{"compound": "Ti2VSnSe8", "space_group": "P3m1", "method": "rev-vdW-DF2", "calculated band gap [eV]": 0.0}
{"compound": "V2SiP2S2", "space_group": "P-6m2", "method": "r²SCAN", "atomic volume [Å³ per atom]": 16}
{"compound": "rhombohedral MgZn4Se2Te3", "space_group": "R3m, No. 160", "system": "uniaxially strained by +1% along [11-20]", "method": "PBEsol", "atomic volume [Å³ per atom]": 27}
{"compound": "AgCd", "space_group": "Pm-3m", "system": "+2.25% biaxial strain in the (001) plane", "method": "r²SCAN", "lowest q = 0 optical phonon frequency ν_opt (minus sign if imaginary) [1/cm]": 122.8}
{"compound": "orthorhombic cobalt nickel silicide (CoNi3Si8)", "space_group": "Cmmm, No. 65", "system": "(010)-plane biaxial strain: +2.25%, cell clamped out of plane", "method": "r²SCAN", "density of states N(E) averaged over approximately EF ± 0.4 eV [states/eV per atom]": 0.191, "direction-averaged in-plane stress σip (positive for tension) [GPa]": 7.464}
{"compound": "rhombohedral YGa3B4O12", "space_group": "R32, No. 155", "system": "under 16 GPa pressure", "method": "HSE06", "calculated band gap [eV]": 7.2}
{"compound": "monoclinic intermetallic PdPt4", "space_group": "C2/m, No. 12", "system": "under 4 GPa pressure", "method": "r²SCAN", "calculated band gap [eV]": 0.0}
{"compound": "cubic Cs6TeSO8F2", "space_group": "F-43m, No. 216", "system": "+3% equibiaxial strain in (111)", "method": "r²SCAN", "strain energy per atom [meV/atom]": 4.845, "direction-averaged in-plane stress σip (positive for tension) [GPa]": 1.127}